{"compound": "forward reaction of the aqueous equilibrium SiF₃(N(CH₃)(SiH₃)) + HF ⇌ SiH₃(NHCH₃) + SiF₄", "system": "1 M in pure H2O, no dissociation, no explicit solvent waters", "method": "r2SCAN-D4/SMD//B3LYP-D4", "remark": "checked against only a few measurements; the continuum hydrates HF too weakly", "ΔG of reaction (25 °C) [kJ/mol]": -53.7}
{"compound": "the aqueous reaction Si(OH)(NH2)2(N(SiH3)2) + H2O2 → Si(OH)(NH2)2(OOH) + SiH3(NHSiH3)", "system": "undissociated molecules at 1 mol/L in pure water, no explicit solvent", "method": "LC-ωPBE-D3(BJ)/SMD//B3LYP-D4", "remark": "checked against only a few measurements", "ΔG of reaction (25 °C) [kJ/mol]": -14.0}
{"compound": "NH₂OH + Si₂H₆ reaction yielding SiH₂(ONH₂)(SiH₃) + H₂ in water", "system": "1 M in pure H2O, no dissociation, no explicit solvent waters", "method": "ωB97M-V/SMD//B3LYP-D4", "remark": "checked against only a few measurements", "ΔG of reaction (25 °C) [kJ/mol]": -39.8, "electronic reaction energy [kJ/mol]": -39.0}
{"compound": "H₂O + Zr(OH)(OSiH₃)₃ reaction yielding SiH₃(OH) + Zr(OH)₂(OSiH₃)₂ in water", "system": "1 M in pure H2O, no dissociation, no explicit solvent waters", "method": "ωB97M-V/SMD//B3LYP-D4", "remark": "checked against only a few measurements", "ΔG of reaction (25 °C) [kJ/mol]": 18.8, "electronic reaction energy [kJ/mol]": 31.9}
{"compound": "aqueous reaction HF + H4F2N2Si2 (SMILES F[Si]1(F)N[SiH2]N1) → SiF3(NHSiH2NH2)", "system": "1 M in pure H2O, no dissociation, no explicit solvent waters", "method": "LC-ωPBE-D3(BJ)/SMD//B3LYP-D4", "remark": "checked against only a few measurements; the continuum hydrates HF too weakly", "ΔG of reaction (25 °C) [kJ/mol]": -117.3}
{"compound": "HF + Si(OH)₃(SiH₂F) reaction yielding SiH₃F + SiF(OH)₃ in water", "system": "1 M in pure H2O, no dissociation, no explicit solvent waters", "method": "PBE0-D3(BJ)/SMD//B3LYP-D4", "remark": "checked against only a few measurements; the continuum hydrates HF too weakly", "ΔG of reaction (25 °C) [kJ/mol]": -150.7}
{"compound": "the aqueous reaction SiHF3 + NH2OH → SiF3(ONH2) + H2", "system": "undissociated molecules at 1 mol/L in pure water, no explicit solvent", "method": "DLPNO-CCSD(T)/CBS//B3LYP-D4 plus ωB97M-V/SMD solvation", "remark": "checked against only a few measurements", "ΔG of reaction (25 °C) [kJ/mol]": -68.5}
{"compound": "the aqueous reaction H2O + Si(OH)3(CH2F) → CH3F + Si(OH)4", "system": "undissociated molecules at 1 mol/L in pure water, no explicit solvent", "method": "ωB97M-V/C-PCM//B3LYP-D4", "remark": "checked against only a few measurements", "ΔG of reaction (25 °C) [kJ/mol]": -128.2}
{"compound": "SiF₃(AsH₂) + H₂O₂ reaction yielding SiF₃(OAsH₂) + H₂O in water", "system": "1 M in pure H2O, no dissociation, no explicit solvent waters", "method": "ωB97M-V/SMD//B3LYP-D4", "remark": "checked against only a few measurements", "ΔG of reaction (25 °C) [kJ/mol]": -390.3, "electronic reaction energy [kJ/mol]": -406.4}
{"compound": "solution-phase reaction H₂O + Ga(OH)₂(NHGaF₂(H₂O))(H₂O) → Ga(OH)₂(NH₂)(H₂O) + GaF₂(OH)(H₂O) (H2O solvent)", "system": "1 M in pure H2O, no dissociation, no explicit solvent waters", "method": "LC-ωPBE-D3(BJ)/SMD//B3LYP-D4", "remark": "checked against only a few measurements", "ΔG of reaction (25 °C) [kJ/mol]": 0.4}
{"compound": "H₂O + Cd(OH)(TeH)(H₂O)₂ reaction yielding Cd(OH)₂(H₂O)₂ + TeH₂ in water", "system": "1 M in pure H2O, no dissociation, no explicit solvent waters", "method": "DLPNO-CCSD(T)/CBS//B3LYP-D4 plus ωB97M-V/SMD solvation", "remark": "checked against only a few measurements", "ΔG of reaction (25 °C) [kJ/mol]": 100.5}
{"compound": "aqueous reaction H3PO4 + C6H10O3Si2 (SMILES O[Si](O)(O[SiH3])c1ccccc1) → C6H9O6PSi (SMILES O=P(O)(O)O[Si](O)(O)c1ccccc1) + SiH3(OH)", "system": "1 M in pure H2O, no dissociation, no explicit solvent waters", "method": "DLPNO-CCSD(T)/CBS//B3LYP-D4 plus ωB97M-V/SMD solvation", "remark": "checked against only a few measurements", "ΔG of reaction (25 °C) [kJ/mol]": 10.1}
{"compound": "the aqueous reaction SiF3(CH=CH2) + HF → CH2(=CH2) + SiF4", "system": "undissociated molecules at 1 mol/L in pure water, no explicit solvent", "method": "PBE0-D3(BJ)/SMD//B3LYP-D4", "remark": "checked against only a few measurements; the continuum hydrates HF too weakly", "ΔG of reaction (25 °C) [kJ/mol]": -96.5}